Computed values

harmonic transition-state theory on r²SCAN+rVV10//rev-vdW-DF2 gives the step H2O* + Cl* → HCl* + OH* on the Al-terminated (001) facet of the θ phase of CuAl2 (remark: the same calculation in rev-vdW-DF2 missed its lab check on barriers; a lower minimum lies just before the saddle) a 200 °C forward rate constant per site at unit coverages, log10(k/s⁻¹) of 8.3, a 300 °C forward rate constant per site at unit coverages, log10(k/s⁻¹) of 8.9 and a 400 °C forward rate constant per site at unit coverages, log10(k/s⁻¹) of 9.3.
scalar-relativistic ωB97M-V predicts that a two-atom system of uncharged Al and Mo in free space (lowest electronic state obtained, classical binary collision, repulsive part of the potential only, energy in the centre-of-mass frame) (remark: not checked against measurements) has a momentum-transport cross section for collisions at 100 eV of 3.72 Å², a momentum-transport cross section for collisions at 300 eV of 2.19 Å², a momentum-transport cross section for collisions at 1000 eV of 1.05 Å² and a momentum-transport cross section for collisions at 3000 eV of 0.501 Å².
ωB97M-V//ωB97X-D3(BJ) predicts that the gas-phase dissociation CuFCl⁻ → CuCl + F⁻ (remark: not checked against measurements) has a dissociation energy (T = 0 K) of 3.79 eV.
RPBE on rescaled PBEsol geometries gives cleavage through a sheet of interstitial H in the (0001) plane of Co in P63/mmc (6.37 H per nm² or 1 per 3 primitive cells of the plane, neutral cell, cut between atomic planes 1.98 Å apart) a change in relaxed cleavage energy per hydrogen atom (energy of segregation from the crystal to the cleaved surface, negative means embrittlement) of -0.66 eV and a relative shift of the relaxed separation work from the pure-crystal value of -17.0 %.